Computed values

Task: estimate the an index that was given by hand result for hexagonal GaP (gap: HSE06, wavelength: 365, pitch: 164, height: 292) (remark: with an index that was given by hand).
Answer: efficiency of a flat lens's zone at 365 nm 12 %, film's refractive index n at 365 nm 3.99 and film's extinction coefficient k at 365 nm 0.85

Task: estimate the HSE06 hybrid DFT result for AgBiW₂O₈ (space group C2/m, No. 12).
Answer: magnetic moment 0.00 μB/atom